Computed values

| crystal | symmetry | method | result |
|---|---|---|---|
| SrLuMgInSe5 | Cmc2_1, No. 36 | r²SCAN+rVV10 | density 5.90 g/cm³; energy above competing phases 40 meV/atom; cohesive energy 4.34 eV/atom |
| magnesium hexafluorosilicate | R-3, No. 148 | r²SCAN+rVV10 | calculated least direct gap 8.99 eV |